Calculated properties

GeBi2Te4, nanosheet by HSE06@PBE (remark: doubtful) => electron affinity 4.5 eV
ZrTiSnS6, nanosheet by DFT (LDA) (remark: doubtful) => electron affinity 5.8 eV
GeSb2Se2Te2, nanosheet by DFT (r2SCAN) (remark: doubtful) => electron affinity 4.9 eV
HfZrSe4, nanosheet by DFT (r2SCAN) => electron affinity 5.1 eV
WMoS4, sheet, +2.25% biaxial strain in its plane by PBEsol+SOC => electron affinity 4.4 eV
GeSb2Te4, sheet by r²SCAN+rVV10 (remark: doubtful) => electron affinity 4.2 eV
Bi3SbTe6, nanosheet, +3.2% biaxial strain in its plane by DFT (LDA) => electron affinity 5.2 eV
GeSSe, nanosheet, +2% biaxial strain in its plane by LAK (remark: doubtful) => electron affinity 5.9 eV
ZrSSe, nanosheet, on the lattice of SnSSe by RPBE (remark: doubtful) => electron affinity 5.0 eV
GeS, nanosheet, +0.75% uniaxial strain along a shortest lattice vector by HSE06@PBE => electron affinity 3.1 eV
GeSb2S2Te2, nanosheet, +1.6% biaxial strain in its plane by HSE06@PBE (remark: doubtful) => electron affinity 5.4 eV
CrBr3, nanosheet, +1% biaxial strain in its plane by WC => electron affinity 4.9 eV
WSSe, nanosheet, +1% uniaxial strain in its plane, at right angles to a shortest lattice vector by DFT-PBEsol => electron affinity 3.7 eV
GeScSbTe4, nanosheet by DFT (LDA) (remark: doubtful) => electron affinity 5.2 eV
HfZrS2Se2, nanosheet by DFT-PBE (remark: doubtful) => electron affinity 5.1 eV
ZrSnS4, nanosheet by DFT-PBE => electron affinity 6.3 eV
Bi2S3, nanosheet, +1% biaxial strain in its plane by SCAN => electron affinity 4.6 eV
SnSiS2Se2, nanosheet by hybrid DFT (HSE06) (remark: doubtful) => electron affinity 5.7 eV
GaS, nanosheet, +4.5% biaxial strain in its plane by DFT-PBE => electron affinity 4.6 eV
SnGeSe4, nanosheet by DFT-PBEsol => electron affinity 5.5 eV
SnBiSbSe4, sheet by HSE06@PBE (remark: doubtful) => electron affinity 4.9 eV
WMoSe3Te, nanosheet by DFT-PBEsol (remark: doubtful) => electron affinity 4.0 eV
InGaSe2, nanosheet by rSCAN (remark: doubtful) => electron affinity 4.4 eV
SnSSe, nanosheet, +2% biaxial strain in its plane by DFT-PBEsol => electron affinity 5.4 eV
PbBi2Te4, nanosheet by DFT-PBEsol => electron affinity 4.4 eV
CaCl2, nanosheet, +1.2% biaxial strain in its plane by revPBE+D3(BJ) => electron affinity 2.2 eV
GeC, nanosheet, +1.6% uniaxial strain along a shortest lattice vector by revPBE+D3(BJ) => electron affinity 2.6 eV
CdPSe3, sheet by DFT (r2SCAN) (remark: doubtful) => electron affinity 4.1 eV
SnSe2, sheet by hybrid DFT (HSE06) => electron affinity 5.0 eV
GaSe, nanosheet, on the lattice of GaTe by DFT-PBE => electron affinity 5.3 eV
WTe2, nanosheet by DFT-PBE => electron affinity 3.6 eV
SrBi2Te4, nanosheet by DFT (r2SCAN) => electron affinity 4.3 eV